First-principles data

AuPd2W [R-3m, #166] was studied in DFT (r2SCAN), where its width of the hyperbolic region equals 0.00 eV and its average imaginary part of the interband relative permittivity (800–2500 nm) equals 41.

Within DFT (r2SCAN), Ga8Ni3Ca3 [Immm, #71] is found to have a width of the hyperbolic region of 0.00 eV and an average imaginary part of the interband relative permittivity (800–2500 nm) of 37.